Simulation summary

Ni₂₀Zn₃B₆ (space group Fm3̄m) by r2SCAN => elastic constant C11 347 GPa, elastic constant C12 176 GPa, elastic constant C44 94.1 GPa
Mg₄PdAu₂ (space group R3̄m) by r2SCAN => elastic constant C11 127 GPa, elastic constant C12 61.3 GPa, elastic constant C13 52.2 GPa, elastic constant C33 124 GPa, elastic constant C44 37.4 GPa, elastic constant C14 -2.3 GPa
LaCu6 (space group P21/c) by r2SCAN => elastic constant C11 139 GPa, elastic constant C12 72.2 GPa, elastic constant C13 97.7 GPa, elastic constant C22 171 GPa, elastic constant C23 74.9 GPa, elastic constant C33 155 GPa
1T-RhTe₂ (space group P3̄m1) by r2SCAN+rVV10 => elastic constant C11 115 GPa, elastic constant C12 65.7 GPa, elastic constant C13 38.4 GPa, elastic constant C33 62.9 GPa, elastic constant C44 22.1 GPa, elastic constant C14 -11.4 GPa